DFT results

Crystal & System & Theory & Remark & Result \\
\hline
fluorinated bixbyite-type Y$_{2}$O$_{3}$(111) with 3.1 F atoms/nm² in bridge sites & surface Y atom (bonded to 5 O, and to 2 O of the adsorbate; 1.4 Å below the adsorbate-free surface's top heavy atom) beside reacted acetylacetone (enol) (split into C5H7O2 (on Y) and H (on O)), areal coverage of 0.52 per square nanometer & r2SCAN on r2SCAN+rVV10 geometries & other products may be lower & Bader charge on Y in the ground state 2.25 e; Bader charge of Y with the core hole (hole charge included) 2.57 e \\
yttrium interstitial in amorphous LaAlO$_{3}$ & +3 charge state, average over supercells & r2SCAN & a learned potential made the glass & Bader atomic charge of Y at the TS of the hop 2.12 e; transition-state total magnetic moment for migration 0.0 Bohr magnetons; nearest-neighbour distance of Y at the migration saddle point 2.10 Å; strain energy of the glass at the transition state of migration 7.61 eV \\
Y substituting for Ta in amorphous Ta$_{50}$Si$_{20}$N$_{30}$ & site average & r2SCAN & a learned potential made the glass & Y Bader charge 1.57 e; Bader volume of Y 13.2 Å³; magnetic moment on Y 0 Bohr magnetons; nearest-neighbour distance from Y 2.28 Å \\